According to ωB97X-D3(BJ), gaseous Hf(OSi(OH)(OSiH3)2)I3 has a dipole moment of 4.74 D.

At the CCSD(T)//ωB97X-D3(BJ) level, dissociative electron attachment to gas-phase SbFBr₂ yielding F⁻ and SbBr₂ (remark: not checked against measurements) shows a thermochemical threshold energy at 0 K of 1.25 eV.

According to HSE06 on r2SCAN geometries, a Zn atom (neighbours O at 1.87, 1.94 and 2.00 Å; nearest metal In at 2.96 Å; 2.36 Å from the defect) at an O vacancy holding one H (charge 0; as H on metal; the missing O was bonded to 3 In; nearest metals In at 1.7 Å, Zn at 2.4 Å, In at 2.5 Å, Zn at 2.5 Å and Zn at 3.2 Å) in amorphous oxide of In and Zn in the atomic ratio 2:1 (remark: a learned potential made the glass; the structure isn't a minimum in HSE06; it may ionize in a larger cell; this form is never the stable one in HSE06) has a net s spin on the atom (in its PAW sphere) of -0.002 electrons, a net p spin on the atom (in its PAW sphere) of 0.010 electrons and a net d spin on the atom (in its PAW sphere) of 0.016 electrons.

At the r2SCAN-D4//ωB97X-D3(BJ) level, the gas-phase dissociative ionization e⁻ + Co(CO)(NO)(CNMe) → Co(CO)(CNMe)⁺ + NO + 2 e⁻ (CNMe: methyl isocyanide) (remark: not checked against measurements) shows a thermochemical threshold energy at 0 K of 8.60 eV.